Calculated properties

Calculations on a neutral C interstitial in Ti3AuH3 (Pm-3n) (28-atom cell, from the pure elements) with vdW-DF (remark: doubtful: it includes the strain energy of another functional's geometry) yield a ΔE_f of 2.2 eV.